With HSE06 hybrid DFT, we obtain for V_Ga in ordered Sc₀.₂₅Ga₀.₇₅N (Cm) (2a (0.5, 0, 0.49)) (remark: further charges may be stable) a charge-state transition level (+2/+3) referenced to the VBM of 0.50 eV, a charge-state transition level (+2/+3) under the CBM of 2.89 eV, a charge-state transition level (+1/+2) referenced to the VBM of 1.53 eV, a charge-state transition level (+1/+2) under the CBM of 1.85 eV, a charge-state transition level (-1/+1) referenced to the VBM of 1.65 eV and a charge-state transition level (-1/+1) under the CBM of 1.74 eV.
Calculations on the O_As–C_As complex in AlAs with HSE06 hybrid DFT yield a charge-state transition level (-2/0) referenced to the VBM of 1.83 eV and a charge-state transition level (-2/0) under the CBM of 0.26 eV.
With r2SCAN with HSE06 band edges, we obtain for V_O in huntite-type NdGa₃B₄O₁₂ (at (0.03, 0.22, 0.19), Wyckoff 18f) (remark: 4f levels left out) a charge-state transition level (0/+2) referenced to the VBM of 3.70 eV, a charge-state transition level (0/+2) under the CBM of 2.94 eV, a charge-state transition level (-2/0) referenced to the VBM of 5.21 eV and a charge-state transition level (-2/0) under the CBM of 1.43 eV.
Calculations on Sr on Ag's site in AgCuCdSiTe4 (I-4) with r2SCAN+rVV10 with HSE06 band edges yield a charge-state transition level (0/+1) referenced to the VBM of 1.15 eV and a charge-state transition level (0/+1) under the CBM of 0.01 eV.